First-principles data

Ga3NiLa [I-4m2] by r2SCAN meta-GGA -> quadrupole coupling size (Ni) 3.41 MHz, highest NQR line (Ni) 1.71 MHz
Mn3SrO6 [Cc] by HSE06 hybrid DFT -> computed band gap 2.21 eV
NbCrCa2O6 [I4/m] by r2SCAN+U -> electrons per atom (filled shells, Cr 3d) 4.1, band centre from the valence band top (filled shells, Cr 3d) -2.44 eV, electrons per atom (filled shells, Nb 4d) 2.6, band centre from the valence band top (filled shells, Nb 4d) -4.90 eV, electrons per atom (filled shells, O 2p) 5.1, band centre from the valence band top (filled shells, O 2p) -3.37 eV
SnInY2 [Amm2] by r2SCAN meta-GGA -> field gradient Vzz (In) -10.2 ×10²¹ V/m², field gradient's asymmetry (In) 0.54, quadrupole coupling size (In) 191 MHz, highest NQR line (In) 31.1 MHz, field gradient Vzz (Sn) -9.19 ×10²¹ V/m², field gradient's asymmetry (Sn) 0.02
C12H14MoO3Si [P-1] by r2SCAN + spin-orbit coupling -> valence spin splitting 0.00 meV, valence spin splitting coefficient α 0.00 eV Å, conduction spin splitting 0.00 meV, conduction spin splitting coefficient α 0.00 eV Å
BiICl4 [C2/c] by r2SCAN+rVV10 -> hole mass (at 9° from [101]) 1.8 m_e, hole mass (along b) 2.6 m_e, hole mass (at 15° from [10−1]) 5.7 m_e
MgZnMn4S8 [C2/m] by r2SCAN meta-GGA -> states at the Fermi level per eV per atom of its element (Zn 3d) 0.006, states at the Fermi level per eV per atom of its element (Mn 3d) 0.096, states at the Fermi level per eV per atom of its element (S 3p) 0.072
MnHfGe [P4/nmm] by r2SCAN meta-GGA -> computed band gap with spin-orbit coupling 0.00 eV
AuPdMg [P63/mmc] by r2SCAN meta-GGA -> unscreened plasma energy of free electrons 7.04 eV, least unscreened plasma energy over polarisations 6.08 eV, plasmonic quality −ε1/ε2 at 633 nm 0.68, sunlight absorbed by an opaque piece 27 %, daylight through a 10 nm film 34 %, width of hyperbolic range 0.00 eV
Co2BaSi2O7 [C2/c] by r2SCAN+U -> electrons per atom (filled shells, Ba 5p) 5.9, band centre from the valence band top (filled shells, Ba 5p) -11.19 eV, electrons per atom (filled shells, Co 3d) 7.2, band centre from the valence band top (filled shells, Co 3d) -2.52 eV, electrons per atom (filled shells, Si 3p) 0.9, band centre from the valence band top (filled shells, Si 3p) -5.00 eV
V2Ga2O7 [C2/c] by r2SCAN+U -> elastic constant (C46) 4.6 GPa
PdCuOSe [P4/nmm] by r2SCAN meta-GGA -> interband ε2 (0.5 eV) 11, interband ε2 (0.75 eV) 12, interband ε2 (1 eV) 17, interband ε2 (1.25 eV) 17, interband ε2 (1.5 eV) 18, interband ε2 (2 eV) 14